Simulation summary

When the reaction In(CH3)3(g) → In(CH3)2* + CH3* (dissociative adsorption; the two halves go to the two atoms of one dimer) at whichever two nearby dimer atoms give the lowest path (bare Si and bare Si) on (2×1) Si(001) at zero adsorbate coverage (computational cell spanning 2.36 nm^2) is calculated with r2SCAN+rVV10, the product bond length r(In–Si) for the newly formed bond is 2.59 Å and the product bond length r(C–Si) for the newly formed bond is 1.89 Å.